{"compound": "octafluorocyclobutane adsorbed on fluorinated bixbyite Y2O3(111), with 3.1 bridging F per nm²", "system": "undissociated, 0.52 molecules/nm²", "method": "rev-vdW-DF2//r2SCAN+rVV10", "remark": "not checked against measurements", "adsorption energy, negative when adsorption is favourable [eV]": -0.44}
{"compound": "amorphous Ga2O3", "system": "Ga atom (bonded to 4 O; 3.71 Å from the defect) at an O vacancy (charge +2; the missing O was bonded to 3 Ga; nearest metals Ga at 2.4 Å, Ga at 2.5 Å, Ga at 2.7 Å, Ga at 3.1 Å and Ga at 3.7 Å)", "method": "LAK on r2SCAN geometries", "remark": "such values missed their lab check; a learned potential made the glass; includes a lasting rearrangement of the glass", "C_Q (e²qQ/h) of ⁷¹Ga [MHz]": -23.4}
{"compound": "H loss from adsorbed NH3 to give NH2* and H* on the Al/Co termination of CoAl(110) after preadsorption of 6.6 AlCl/nm²", "system": "in-plane cell area 0.91 nm²", "method": "harmonic transition-state theory on optB88-vdW//rev-vdW-DF2", "remark": "the same calculation in rev-vdW-DF2 missed its lab check on clean surfaces' barriers", "200 °C forward rate constant, log10(k/s⁻¹)": 2.3, "300 °C forward rate constant, log10(k/s⁻¹)": 4.0, "400 °C forward rate constant, log10(k/s⁻¹)": 5.2, "log10 k_b (s⁻¹ per site, unit coverages) at 300 °C": 1.6}
{"compound": "dissociation of [Fe(C2HO4)(H2O)4]⁺ into [Fe(C2O4)(H2O)4] and H⁺ in aqueous solution", "system": "ligand, in any protonation state: oxalate", "method": "PBE0-D3(BJ)/SMD//B3LYP-D4 with no outer waters and a literature proton hydration energy", "remark": "the same calculation in ωB97M-V/SMD missed its lab check; the method's mean absolute error on like measurements is 4.1 log units", "pKa (25 °C)": 1.7}
{"compound": "amorphous SiO2 with 4.1 OH/nm²", "system": "band of the symmetric Si-C stretch of CH3 bonded to Si (one mode per cell) at the reacting site before the step O-H* + O-SiMe2(NMe2)* → (O)2SiMe2* + HNMe2 (earlier: SiMe2(NMe2)2 binds at O-H and loses NMe2 as HNMe2), in-plane cell area of 1.5 nm²", "method": "r2SCAN+rVV10", "remark": "such values missed their lab check in r2SCAN+rVV10; one small patch, and a learned potential made the glass; less sure, as it couples to atoms that were held", "harmonic vibrational wavenumber ν̃ [cm^-1]": 718}
{"compound": "luzonite Ga3AlAs4", "space_group": "P-43m", "system": "Pb on Ga's site, an ordered alloy, with the pure elements as reservoirs", "method": "r2SCAN with HSE06 band edges", "remark": "not checked against measurements", "defect formation energy at mid-gap [eV]": 1.70, "equilibrium charge state for a mid-gap Fermi level [e]": 1}
{"compound": "Ta4N3", "space_group": "I4/mmm", "system": "Fe migration by the interstitial mechanism, vacancy-ordered rock-salt structure", "method": "RPBE on r2SCAN geometries", "remark": "not checked against measurements", "migration energy for three-dimensional diffusion [eV]": 3.04, "highest saddle-point energy along the Fe diffusion path relative to bulk Fe [eV]": 6.59}
{"compound": "reaction Ir(C2H4)2(Cp)* + O* → Ir(cyclo[CCHCHCHCH])(C2H4)2* + OH* on Ir(211)", "method": "r2SCAN+rVV10//rev-vdW-DF2", "remark": "the same calculation in rev-vdW-DF2 missed its lab check; an adsorbate's ring lies on the surface, and has nearly left its metal; the barrier may be too low, as DFT didn't follow the whole path; the barrier may be far too high, as the path may not begin at the reactant's lowest pose", "activation energy relative to the separately adsorbed reactants [eV]": 2.16}